FeHf4Si [P4/mcc, tetragonal] / r2SCAN / m(Hf): -0.15 Bohr magnetons / m(Fe): 2.10 Bohr magnetons
CeNaK2F8 [I-4m2, tetragonal] / r2SCAN / m(Ce): -0.04 Bohr magnetons / m(F): 0.13 Bohr magnetons
NaPuGe2Br8 [P2/m] / r2SCAN+rVV10 / m(Pu): 4.80 Bohr magnetons
Co3U3Sb4 [I-43d, cubic] / r2SCAN / m(U): 2.01 Bohr magnetons / m(Co): -1.30 Bohr magnetons / m(Sb): -0.08 Bohr magnetons
V2MoAl [P42/mmc] / r2SCAN / m(V): 0.32 Bohr magnetons
Y2Sc2CBr4Cl [C2/m] / r2SCAN+rVV10 / m(Sc): 0.08 Bohr magnetons
PdMgCa2Sr [P4/mmm, tetragonal] / r2SCAN / m(Sr): 0.11 Bohr magnetons / m(Pd): 0.06 Bohr magnetons
Fe5LaAs3 [Cmcm, orthorhombic] / r2SCAN / m(La): -0.06 Bohr magnetons
CoCeP [I41md, tetragonal] / r2SCAN / m(Ce): 0.60 Bohr magnetons / m(Co): -0.74 Bohr magnetons
VPt2Al4 [R-3m] / r2SCAN / m(V): 2.15 Bohr magnetons / m(Pt): 0.06 Bohr magnetons
NiFe2Ti3 [P4/mmm, tetragonal] / r2SCAN / m(Fe): 1.54 Bohr magnetons / m(Ni): 0.24 Bohr magnetons
IrRhPuGe2 [I-4m2, tetragonal] / r2SCAN / m(Pu): 5.10 Bohr magnetons